DFT results

hybrid DFT (HSE06) run on Mn1 Se2 Zn1 (R3m) finished: computed direct band gap = 2.42 eV
DFT (PBEsol) run on Mg7 S11 Zr2 (C2/m) finished: net spin moment = 0.00 μ_B/atom
DFT (r2SCAN) run on P3 Tc1 (Pnma) finished: E_f = -0.53 eV atom⁻¹
DFT (PBE) run on Ag1 Al1 I4 (I-4) finished: volume per atom = 44.9 A^3/atom
DFT (PBE) run on Li5SbO5 (C2/m) finished: mass per unit volume = 3.56 g cm⁻³, E_compound − E_competing phases = -16 meV atom⁻¹, cohesive energy (E_coh) = 4.26 eV atom⁻¹
DFT (r2SCAN) run on C4 Co1 Sc3 (Immm) finished: E_f = -0.54 eV atom⁻¹
DFT (r2SCAN) run on Al3 Ni2 Pt1 (P-3m1) finished: net spin moment = 0.00 μ_B/atom
PBEsol+DMFT at 600 K, paramagnetic run on F6 Re1 V1 (P4/mmm), double counting: following, kelvin: 600 finished: DMFT gap in the paramagnetic phase = 0.0 eV, largest long-lived local moment of the paramagnet along a single axis from dynamical mean-field theory = 2.9 Bohr magnetons, largest equal-time local moment along one axis in DMFT = 3.00 Bohr magnetons